{"formula": "dimanganese antimonide", "sg": "P4/nmm, no. 129", "case": "strained +2.25% in shear between [001] and [110]", "xc": "revTPSS", "remark": "not the ground state", "calculated electronic band gap [eV]": 0.00}
{"formula": "Sn₂CaSrO₆", "sg": "Fm-3m, no. 225", "xc": "PBE", "calculated electronic band gap [eV]": 1.40}
{"formula": "BiScSe₂Te", "sg": "R3m, no. 160", "xc": "GW (G0W0 from PBE)", "calculated electronic band gap [eV]": 1.09}
{"formula": "magnesium phosphide", "sg": "P-3m1, no. 164", "xc": "HSEsol", "calculated electronic band gap [eV]": 1.78, "experimental value": "Mg3P2 (Ia-3): band gap = 1.6 eV (approximate value)"}
{"formula": "Al₂InSc₂N₅", "sg": "R-3m, no. 166", "xc": "LDA", "calculated electronic band gap [eV]": 0.76}
{"formula": "SnGe₂O₆", "sg": "C2, no. 5", "xc": "HSE06@PBE", "calculated electronic band gap [eV]": 4.37}
{"formula": "In₂Sc₂YN₅", "sg": "Cm, no. 8", "case": "+2% (001) biaxial strain, out-of-plane dimension fixed", "xc": "PBEsol", "calculated electronic band gap [eV]": 1.17}
{"formula": "Pb2ZrGeO6", "sg": "I4mm", "case": "Amm2 order with 100% unlike pairs", "xc": "HSEsol", "calculated electronic band gap [eV]": 3.57}